Compound  System  Method  Nearest-neighbor distance from the molecule's N to surface W [Å]  Nearest-neighbor distance from the molecule's Mo to surface W [Å]  Largest Mo-N bond stretch on adsorption [%]  Total Bader charge of the adsorbed molecule [e]
clean (110) surface of tungsten  bis(tert-butylimido)bis(dimethylamido)molybdenum adsorbed, 1.48 nm² cell  r2SCAN+rVV10  1.96  2.66  19  -1.73